Computed values

cubic Ni2GeO4 (nickel orthogermanate) in Fd-3m by MGGAC → largest spin moment on one atom 1.708 μB [experimental value: ordered moment = 2.2 μB (spinel, for Ni, neutron diffraction)]
AuCd-type PtNb, (100) surface, 11.5 Å thick film by r²SCAN → mean distance to the nearest neighbour 2.745 Å, distance between the film's outermost nuclei 9.241 Å, shortest distance between two atoms 2.724 Å